SrGaSiH in P3m1, No. 156, (10-10) biaxial strain, ε = +2.4% / DFT-PBEsol / energy relative to the unstrained structure: 6.369 meV/atom / mean in-plane stress σ∥ (positive = tensile): 2.484 GPa
tricalcium diphosphide (Ca3P2) in P6_3/mmc, No. 194 / DFT-HSE06 / absorption edge at α = 10 μm⁻¹: 2.965 eV / reflectivity at 589 nm: 19.90 % / 589 nm refractive index: 2.611 / imaginary part of the refractive index at 589 nm: 0.000 / 193 nm refractive index: 1.704 / imaginary part of the refractive index at 193 nm: 1.670
Zr2Fe3Co intermetallic in P6_3/mmc, No. 194 / DFT-PBEsol / N(E) within ~0.4 eV of EF: 1.168 states/eV per atom / electron spin polarization in an energy window around EF: -14.73 % / max. atomic spin moment ms: 1.575 μB
InGa2BP4 in Pm, No. 6 / GFN1-xTB (tight binding) / energy relative to the ordered Amm2 structure: -18.26 meV/atom
dolomite CaMgC2O6 in R-3, -0.8% uniaxial strain along [11-20] / DFT-r2SCAN (remark: doubtful) / directionally averaged hole effective mass (harmonic mean): 3.932 m_e
sodium lead tantalum oxide (NaPb4Ta3O12) in Im-3m, No. 229 / MACE-MPA-0 (machine-learned potential) / ΔEf: -2.18 eV atom⁻¹
titanium vanadium nitride (Ti3V2N4) in C2/m, No. 12 / PET-MAD-S 1.6 (machine-learned potential) / volume per atom: 9.9 Å³/atom
V2OF5 in C2, No. 5, (001) biaxial strain, ε = -1.2% / DFT-PBEsol / volume per atom: 12.6 Å³/atom
iron gallium telluride (Fe2Ga2Te5) in P-3m1, No. 164 / PBEsol+SOC (remark: not the ground state) / N(E) within ~0.2 eV of EF: 1.209 states/eV per atom / max. atomic spin moment ms: 2.859 μB / largest magnitude of the atomic orbital moment μL: 0.217 μB
cubic TiLaO3 in Pm-3m, No. 221 / DFT-r2SCAN / minimum optical phonon frequency ω_min at the Γ point (imaginary modes negative): 73.01 cm^-1
BiSeI in P21/m, -1% biaxial strain in the (100) plane / r2SCAN+D3(BJ) / directionally averaged hole effective mass (harmonic mean): 2.125 m_e / energy relative to the unstrained structure: 0.962 meV/atom / mean in-plane stress σ∥ (positive = tensile): -0.419 GPa
Sr2Ni6Sn intermetallic in C2/m, No. 12, +1% axial strain along [100] at fixed cross-section / SevenNet-l3i5 (machine-learned potential) / energy relative to the unstrained structure: 0.566 meV/atom / uniaxial stress (tension positive): 1.044 GPa
CoPt5 intermetallic in C2/m, No. 12, under 16 GPa pressure / DFT-PBEsol / volume per atom: 13.7 Å³/atom
Hf2MnOs3 intermetallic in R-3m, No. 166, fixed Hf2MnFe3 cell / DFT-PBEsol / N(E) within ~0.2 eV of EF: 0.770 states/eV per atom
La2CI2 in P-3m1, No. 164 / rev-vdW-DF2 / minimum optical phonon frequency ω_min at the Γ point (imaginary modes negative): -128.8 cm^-1
magnesium mercury sulfide (MgHgS2) in Pmc2_1, No. 26 / SevenNet-l3i5 (machine-learned potential) / volume per atom: 25.1 Å³/atom